Computed values

DD-PBE0 on HSE06 geometries predicts that platinum on a lattice site complexed with oxygen in an interstitial position in c-Si (charge -1, spin 1/2, about Cs symmetry, nucleus: Pt with 4 Si at 2.29 to 2.34 Å, part of the defect and with the most spin) (remark: transition-metal guests' couplings missed their lab check; sensitive to the k-mesh; rough, as it's sensitive to the k-mesh; the orbital term is left out, and may be large) has an axial ¹⁹⁵Pt hyperfine coupling b (A∥ = a + 2b) of 249 MHz.